* BaCa2Al [Cmcm]: r2SCAN-L (remark: doubtful: it includes the strain energy of another functional's geometry) ΔH_f -0.13 eV atom⁻¹
* InSbS₂ [R3m]: DFT (LDA) (remark: doubtful: it includes the strain energy of another functional's geometry) ΔH_f -0.32 eV atom⁻¹
* BaSr₂S₃ [C2/m]: rev-vdW-DF2 ΔH_f -2.33 eV atom⁻¹
* V2Al [I4/mmm]: hybrid DFT (HSE06) ΔH_f -0.27 eV atom⁻¹
* SnGeP2 [I-42d]: DFT (r2SCAN) ΔH_f 0.18 eV atom⁻¹
* TaSn2Pt2Se10 [C2/m]: r2SCAN+D3(BJ) ΔH_f -0.49 eV atom⁻¹
* Ba₂Sc₂O₅ [P4/mmm]: DFT (LDA) ΔH_f -3.47 eV atom⁻¹
* Co₄Cu₃Pd [P6̄m2]: rSCAN (remark: doubtful: it includes the strain energy of another functional's geometry) ΔH_f 0.11 eV atom⁻¹
* ordered NaBr₀.₅I₀.₅ [P4/mmm]: DFT (PBEsol) ΔH_f -1.54 eV atom⁻¹
* As₂Sb₂Te₃ [R3̄m]: r2SCAN+rVV10 ΔH_f -0.01 eV atom⁻¹
* ordered Cd₀.₅Zn₀.₅Te [Pna2₁]: DFT (LDA) (remark: doubtful: it includes the strain energy of another functional's geometry) ΔH_f -0.25 eV atom⁻¹
* CaMgPb2P4 [Aem2]: SCAN+rVV10 (remark: doubtful: it includes the strain energy of another functional's geometry) ΔH_f -0.20 eV atom⁻¹